At the optB88-vdW//rev-vdW-DF2 level, the cleavage of surface-bound SiCl into adsorbed Cl and Si atoms on the Co/Si-terminated (110) facet of CoSi2 (remark: the same calculation in rev-vdW-DF2 missed its lab check) shows an activation energy from the adsorbed reactant of 0.86 eV.

At the HSE06 level, a scandium–magnesium defect pair (Sc_Hf–Mg_Hf) in ferroelectric orthorhombic hafnium(IV) oxide (charge 0, spin 1/2, about C1 symmetry, nucleus: Hf with 7 O at 2.07 to 2.23 Å, 2.12 Å from the atom with the most spin) (remark: a lower, rearranged state exists; the electron may be partly the host's own) shows a Voronoi atomic spin population ρ of -0.012 electrons, a local s-channel spin population (PAW-sphere projection) of -0.001 electrons, a p-orbital spin population in the atom's PAW sphere of -0.001 electrons and a N_d↑ − N_d↓ in the atom's PAW sphere of -0.013 electrons.

At the rev-vdW-DF2 level, the band of the symmetric C-H stretch of CH2 bonded to N and Ru (mixed with the symmetric C-H stretch of CH3 bonded to N; one mode per cell) at the reacting site after the step NMe2* → MeN=CH2* + H* (earlier: NMe2 is adsorbed alone) on pristine Ru(0001) (A_cell = 1.0 nm²) (remark: not checked against measurements; the product may have lower forms) shows an infrared intensity per cell for polarization perpendicular to the surface of 11 km/mol.

At the r²SCAN level, cleavage along a (100) plane doped with Pb at Mo sites in cubic molybdenum (Im-3m, No. 229) (lead sheet concentration 2.52/nm², equivalent to 1 in every 4 primitive planar cells, neutral supercell, to be split at an interlayer distance of 1.58 Å, Pb in the still intact crystal) (remark: r2SCAN probably overstates the clean faces' magnetism) shows a Bader charge on Pb of -0.39 e, a closest Pb-Mo contact of 2.823 angstrom and a dilation normal to the plane of the sheet of 0.11 angstrom.

At the HSE06-D3(BJ)//r2SCAN+rVV10 level, the reaction O-H* + (O)2ZrCl2* → (O)3ZrCl* + HCl (later ligand exchange; following O-H* + ZrCl4 → O-ZrCl3* + HCl and then O-H* + O-ZrCl3* → (O)2ZrCl2* + HCl; the grafted Zr is bonded to two O and one OH of the surface) on hydroxylated (0001) surface of α-Al2O3 with a bridging OH density of 15.3 nm⁻² (lateral cell area of 1.37 nm²) (remark: not checked against measurements; other bonds change too) shows an E_rxn to fully separated products of 1.57 eV.

At the RPBE at r2SCAN's lattice level, a silicon–nitrogen defect pair (Si_Zn–N_O) in wurtzite zinc monoxide (P63mc, No. 186) (Cs-symmetric defect, net charge +1) shows an average Si–O bond length over 3 bonds to the defect Si of 1.693 angstrom and a bond length r(N–Si) in the defect centre of 1.691 angstrom.

At the r2SCAN+rVV10 level, the etch step (*O)3Si(OH) + HF(g) + NH3(g) → (*O)3SiF + H2O(g) + NH3(g) (HF replacing OH, with NH3 as the proton's relay) on α-quartz SiO2(10-10) with a vicinal silanol density of 7.6 nm⁻² (1.31 nm² slab model) (remark: this method missed its lab check on barriers; a higher saddle may lie on the way; the saddle covers only a later part of the step; the saddle covers only part of the step) shows a reverse barrier height measured from the adsorbed product state of 0.59 eV.

At the HSE06-D3//r2SCAN+rVV10 level, NF3 adsorbed on bare GaN(10-10) (coverage 1.01 per nm², reacted: split into N2 (with N from the surface, on Ga) and 3 × F (on Ga), 3 F-N bonds opened) (remark: not checked against measurements; other products may be lower) shows a reactive chemisorption energy, gas-phase reference (negative = exothermic) of -9.75 eV.

At the RPBE on rescaled r2SCAN geometries level, a freestanding 1.14 nm thick membrane with (110) surface orientation, made of cubic copper (Fm-3m, No. 225) (9 layers of atoms, upper face decorated with ordered chlorine adatoms (5.5 nm⁻²), J ∥ [1-10], T = 300 K) (remark: not checked against measurements) shows a conductance per unit width in the ballistic limit (Fermi energy shifted by -0.2 eV) of 10.7 G₀/nm, a conductance per unit width in the ballistic limit (Fermi energy shifted by -0.1 eV) of 12.3 G₀/nm, a conductance per unit width in the ballistic limit (Fermi energy shifted by +0.1 eV) of 11.5 G₀/nm and a conductance per unit width in the ballistic limit (Fermi energy shifted by +0.2 eV) of 10.9 G₀/nm.

According to r²SCAN, NiAl3 (Pnma) (cementite-type structure, axes c < a < b, in tension along [001], other stresses relaxed) has a σ_true at 1% tensile strain of 1.52 GPa, a σ_true at 2.5% tensile strain of 3.60 GPa, a σ_true at 5% tensile strain of 6.61 GPa, a σ_true at 7.5% tensile strain of 9.22 GPa, a σ_true at 10% tensile strain of 10.3 GPa and a σ_true at 12.5% tensile strain of 11.0 GPa.

According to r²SCAN, vacancy-assisted sodium migration in hexagonal Ti2AlC (P63/mmc, No. 194) (substituting for Al, as a complex with a vacant Al site) (remark: a structure wasn't relaxed in its final electronic state) has a QTAIM charge of Na in the ground-state configuration of 0.68 e, a magnetic moment of Na in the lowest-energy state of 0.12 μB, a ΔV_rel (ground state) of 7.6 Å^3, a closest Na-Ti contact in the lowest-energy structure of 2.91 angstrom and a closest Na-Al contact in the lowest-energy structure of 3.12 angstrom.

At the PBEsol ΔSCF on HSE06 geometries level, an added N atom (bonded to 3 Hf at 2.12 to 2.24 Å and 1 In at 2.20 Å; at the interface) at an O vacancy with added N (charge -1; at the interface) in a stack of a-HfO2-coated a-In2O3 (remark: atoms' shifts narrowly missed their lab check; one small model of the interface) shows a N 1s core-level binding energy referenced to the a-In2O3 VBM (calibrated against one experimental line) of 393.85 eV.

According to HSE06, gold replacing barium in tetragonal perovskite barium metatitanate (remark: the perfect host is probably unstable at 0 K; a further charge may be stable) has a maximum stable charge state of 1 e and a lowest stable defect charge state of -1 e.

At the r2SCAN+rVV10//rev-vdW-DF2 level, the Si2H6 adsorbate on a tetragonal WSi2(112) slab with Si termination and a pre-existing O adlayer of 12.9 atoms nm⁻² (lateral cell area: 1.24 nm²) (remark: the same calculation in rev-vdW-DF2 missed its lab check on clean surfaces; the surface itself rearranges; may include a further rebuilding of the surface; it binds differently on the clean surface) shows a weakening of adsorption relative to the clean surface (positive if weaker) of -0.28 eV.

According to rev-vdW-DF2, Ni(CH2CHCH2)2 adsorbed on Al-terminated Ni2Al3(10-11) (remark: this method missed its lab check; some starts fell apart, so it may be short-lived) has an adsorption energy E_ads (negative = bound) of -3.34 eV and an energy of formation from Ni(s), CH4(g) and H2(g) of 3.98 eV.

At the DD-PBE0 level, amorphous InGaZnO4 with one O atom replaced by Cl (where the host O had one 1.91 Å bond to Zn and three bonds to In of 2.16, 2.16 and 2.29 Å) (remark: a learned potential made the glass; not checked against measurements; one site in one model; one of its charges may have a lower form) shows a (+/-) CTL below the CBM of -0.64 eV.

At the r2SCAN+rVV10 on r2SCAN geometries level, an extra Ca atom in phosphosilicate glass with one P to eight Si (charge 0, mean over cells) (remark: not checked against measurements; the glass is a bond-switching model; a saddle is unconfirmed; a lower path may be missing) shows an E_m (10 Å, from lowest-energy site) of 2.60 eV.

At the r2SCAN on HSE06 geometries level, a boron–boron defect pair (B_Al–B_Al) in wurtzite aluminium nitride (P63mc, No. 186) (charge -1, spin 1/2, about C1 symmetry, nucleus: Al with 4 N at 1.89 to 1.92 Å, 3.1 Å from the atom with the most spin) (remark: this charge is never the stable one; the isotropic part lacks core polarization) shows an isotropic component of the aluminum-27 hyperfine interaction of 26.3 MHz and a ²⁷Al anisotropic hyperfine constant b (A∥ = a + 2b) of 1.65 MHz.

At the LAK on r2SCAN geometries level, an O atom (bonded to 1 Ga and 2 Zn; 2.94 Å from the defect) at an O vacancy (charge +2; the missing O was bonded to 2 Ga and 1 Zn; nearest metals Ga at 1.9 Å, Ga at 2.2 Å, Zn at 2.5 Å, Ga at 3.4 Å and Ga at 3.5 Å) in amorphous Ga-Zn oxide (Ga:Zn = 2:1) (remark: such values missed their lab check; a learned potential made the glass) shows an oxygen-17 quadrupolar coupling C_Q of 4.78 MHz.

According to HSE06 on r2SCAN geometries, an In atom (bonded to 5 O; 3.65 Å from the defect) at an O vacancy (charge +2; the missing O was bonded to 1 In and 4 Zn; nearest metals Zn at 2.0 Å, Zn at 2.1 Å, Zn at 2.3 Å, In at 2.4 Å and Zn at 3.0 Å) in amorphous InZnO_x (In/Zn = 1/3) (remark: such values missed their lab check, which had only other elements; a learned potential made the glass; includes a lasting rearrangement of the glass; the sign means little, as η is near 1) has a C_Q(¹¹⁵In) of 135 MHz.

According to r2SCAN+rVV10, Mg-doped tetragonal (P42/nmc) Hf0.5Zr0.5O2 with Mg on 6.25% of cation sites and compensating vacancies on 3.12% of O sites (lattice-matched to the polar phase's (111) plane under 0% biaxial strain, own minimum-energy orientation, cation disorder from a single Hf15Zr15Mg2O62 SQS) (remark: this method missed its lab check; the tetragonal cell is distorted, and is tetragonal only on average) has a ΔE relative to the polar Pca2_1 film of 4.2 meV per formula unit.

At the LAK on r2SCAN geometries level, crystalline GaP (F-43m) containing 6.25 Se_P impurities per hundred P sites (1.5×10²¹ cm⁻³) (neutral dopants arranged periodically, fixed undoped r2SCAN cell, without spin-orbit interaction) (remark: the same calculation in HSE06 missed its lab check) shows a calculated doping-induced band gap change between the host-like band edges of 0.001 eV.

According to GGA-PBEsol, the band of the skeletal bend at C bonded to three C and N (mixed with the motion of the slab's own bonds; the lower in wavenumber of 2 such; 3 modes per cell) at the reacting site after the step Si-H* + Mo(NtBu)2(NMe2)2 → Si-Mo(NtBu)2(NMe2)* + HNMe2 on Si(100)-(2×1), with one H on each dimer atom (1.2 nm² cell) (remark: not checked against measurements; the product may have lower forms; rough, from few k-points) has an integrated IR absorption intensity per cell, summed over both in-plane polarisations of 4.3 km/mol.

According to HISS, a Si vacancy near the SiO2/4H-SiC(11-20) interface (at a depth of 6.8 Å in the 4H-SiC from interface 1, site bound to 4 C) (remark: one site in one model; shallow levels aren't counted; the defect moves or rebonds away from this site) has a stable charge state at the VBM of 4H-SiC of 2 e and a q(E_F = E_C), 4H-SiC of -3 e.

At the r2SCAN-D4/SMD//B3LYP-D4 level, hydrolytic Zr–N bond cleavage with H3O⁺ in acidic aqueous solution (oxidised zirconium nitride surface modelled as a ZrF3-NH2 cluster) (1 M etchant, +3 explicit H2O, hydrolytic cleavage) (remark: this method missed its lab check; includes the metal's uptake of water; the metal may hold too few waters) shows a ΔG of the reactant complex vs. separated reactants (25 °C) of -151.4 kJ mol⁻¹, a ΔG(TS) relative to separated reactants (Zr–N bond breaking, H transfer, 25 °C) of -105.5 kJ mol⁻¹ and a ΔG of the product complex vs. separated reactants (25 °C) of -167.4 kJ mol⁻¹.

According to LAK on r2SCAN geometries, an O atom (bonded to 2 In and 1 Ga; 3.91 Å from the defect) at interstitial H (charge -1; as a hydroxyl; nearest metals In at 2.4 Å, Ga at 2.6 Å, In at 2.8 Å, Ga at 3.1 Å and Ga at 3.3 Å) in amorphous InGaO_x (In/Ga = 1/1) (remark: such values missed their lab check; a learned potential made the glass; metals trap two of the electrons, and in HSE06 such forms are almost never as stable as charge +1) has an oxygen-17 quadrupolar coupling C_Q of 5.21 MHz.

At the r2SCAN+rVV10//rev-vdW-DF2 level, Al(C2H5)2Cl* → Al(C2H5)Cl* + C2H5* on Al-terminated NiAl(100) (remark: this method puts whole depositions too far uphill) shows a ΔE_rxn (species adsorbed separately) of -0.48 eV.

At the r2SCAN+rVV10 level, a freestanding (010)-oriented Hf0.5Zr0.5O2 thin film 6 cation layers thick, cut from the ferroelectric orthorhombic Pca2_1 phase (polarization along c, alternating Hf/Zr cation planes, 27 Å² surface cell with 2 O added per face in a peroxo configuration) (remark: not checked against measurements) shows an average M–O_4c bond length at the higher-vacuum-level surface of 2.18 angstrom, an avg. O Bader charge (bound to 4 cations, higher-E_vac face) of -1.34 e, a mean bond length of peroxide O bound to 1 cation (at the face with the higher vacuum level) of 1.97 Å, a mean Bader charge of peroxide O bound to 1 cation (at the face with the higher vacuum level) of -0.59 e, a mean bond length of peroxide O bound to 2 cations (at the face with the higher vacuum level) of 2.14 Å and a mean Bader charge of peroxide O bound to 2 cations (at the face with the higher vacuum level) of -0.65 e.

According to r²SCAN, an O atom (bonded to 4 Ga; 2.64 Å from the defect) at interstitial H (charge -1; as H on metal; nearest metals Ga at 1.6 Å, Ga at 1.9 Å, Ga at 2.9 Å, Ga at 3.0 Å and Ga at 3.4 Å) in amorphous Ga2O3 (remark: not checked against measurements; a learned potential made the glass; usually not the lowest form at this charge; includes a lasting rearrangement of the glass; without the cell's charged background, about 0.2 eV higher per unit of positive charge; with the core hole its sign may differ) has an initial-state ΔBE(O 1s) vs. the O mean in the defect-free film of -0.37 eV and a ΔE_B(O 1s, initial state) with respect to the same site in the defect-free cell of -0.01 eV.

According to r2SCAN+rVV10//rev-vdW-DF2, the reaction H2* → 2 H* on Al-terminated Al3Ti(110) precovered with 8.6 CH3 per nm² (lateral cell area: 1.4 nm²) (remark: not checked against measurements; the surface itself rearranges; the layer rearranges into a lower form than its reference; the layer has a lower arrangement that the search missed; the layer is metastable) has a ΔE_rxn (species adsorbed separately) of -0.69 eV.

According to HSE06, a sodium–lithium defect pair (Na_Mg–Li_Mg) in periclase (magnesium monoxide) (charge -1, spin 1/2, about Cs symmetry, nucleus: Mg with 6 O at 2.03 to 2.12 Å, 2.11 Å from the atom with the most spin) (remark: HSE06, which gave the structure, may spread the hole too far) has a magnesium-25 quadrupole coupling constant eQV_zz/h of -2.81 MHz, an asymmetry parameter of the electric-field-gradient (EFG) tensor of 0.73, a Voronoi atomic spin population ρ of 0.000 electrons, a local s-channel spin population (PAW-sphere projection) of -0.002 electrons and a N_d↑ − N_d↓ in the atom's PAW sphere of 0.001 electrons.

At the r2SCAN+rVV10//rev-vdW-DF2 level, the reaction IrO(MeCp)* → IrO* + (MeCp)* on Ir(100) (remark: this method puts whole depositions too far uphill; an adsorbate's ring lies on the surface, and has nearly left its metal) shows a ΔE_rxn (species adsorbed separately) of -1.43 eV.